Simulation summary

1. Cd₂BO₃F (R3̄c): PBEsol formation enthalpy -1.76 eV per atom
2. Ag2HgGeS2Te2 (Aem2): PET-OMat-S (machine-learned potential) formation enthalpy -0.15 eV per atom
3. Hf2SnGeO8 (Pmmm): TPSS (remark: doubtful: it includes the strain energy of another functional's geometry) formation enthalpy -2.61 eV per atom
4. Nb6InSn (Pm-3): LDA (remark: doubtful: it includes the strain energy of another functional's geometry) formation enthalpy -0.10 eV per atom
5. indium arsenide (P6̄m2): AM05 formation enthalpy 0.25 eV per atom [observed: InAs (F-43m): formation enthalpy -0.304 eV/atom (298 K)]
6. CaRuCuSi2 (F222), F222 order: PBEsol formation enthalpy -0.57 eV per atom
7. C₄Te₆ (P2₁/c): rVV10 formation enthalpy 0.81 eV per atom
8. gallium antimonate (Pnc2): r²SCAN formation enthalpy -1.83 eV per atom
9. LuInAl2O6 (P4/mmm): PBEsol formation enthalpy -2.54 eV per atom
10. K2TeO4 (I4/mmm): SevenNet-0 (machine-learned potential) formation enthalpy -1.43 eV per atom
11. Ti₄CrN₄ (I4/m): BEEF-vdW formation enthalpy -1.37 eV per atom
12. TaW₂AlC₂ (P6₃/mmc): LAK (remark: doubtful: it includes the strain energy of another functional's geometry) formation enthalpy -0.18 eV per atom
13. Mn2CoSi3 (Cmmm): PBEsol (remark: not the ground state) formation enthalpy -0.36 eV per atom
14. scandium phosphate (Cmcm): HSE06 (remark: doubtful: it includes the strain energy of another functional's geometry) formation enthalpy -3.09 eV per atom
15. CsRbK4I6 (C2/m): PBEsol formation enthalpy -1.63 eV per atom
16. PbMg2Se2Te (P3m1): LDA formation enthalpy -0.88 eV per atom
17. WNb (Cmme): SCAN (remark: doubtful: it includes the strain energy of another functional's geometry) formation enthalpy -0.04 eV per atom
18. WMoS₄ (P6̄m2), P6̄m2 ordering, 50% unlike pairs: r²SCAN+D3(BJ) formation enthalpy -1.02 eV per atom
19. HfAl₈ (I4/mmm): PET-OMat-S (machine-learned potential) formation enthalpy -0.09 eV per atom
20. ScHf₃C₂S₂ (P3m1): PBEsol formation enthalpy -1.46 eV per atom
21. HfMo₂S₈ (P3̄m1): r²SCAN+D3(BJ) formation enthalpy -0.67 eV per atom
22. Ta4TiCrFe2 (P4/mmm): MACE-MPA-0 (machine-learned potential) formation enthalpy -0.13 eV per atom
23. AuGe₄ (Ccce): rSCAN formation enthalpy 0.28 eV per atom
24. RuIrNi₃Al₅ (P1̄), P1̄ ordering, 67% unlike pairs: PBEsol formation enthalpy -0.56 eV per atom
25. gold monosulfide (P6₃/mmc): PBEsol+D3(BJ) formation enthalpy 0.17 eV per atom
26. TaW2S2Se4 (P3m1): HSE06+D3(BJ) formation enthalpy -0.84 eV per atom
27. ScCuHfSe4 (Imma): SCAN+rVV10 (remark: doubtful: it includes the strain energy of another functional's geometry) formation enthalpy -1.36 eV per atom
28. Ga5As2Sb3 (I-4m2): LDA (remark: doubtful: it includes the strain energy of another functional's geometry) formation enthalpy -0.18 eV per atom
29. Cu₃InS₆ (Cmmm): MS-B86bl formation enthalpy 0.09 eV per atom
30. Ti₂MnAu₂CoAl₂ (P4̄m2): PET-OMat-S (machine-learned potential) formation enthalpy -0.37 eV per atom
31. Pd₃NiSn₂Sb₆ (R3̄): PBEsol formation enthalpy -0.31 eV per atom
32. PtMo₂Se₄Te₂ (P6̄m2): HSE06+D3(BJ) (remark: doubtful: it includes the strain energy of another functional's geometry) formation enthalpy -0.45 eV per atom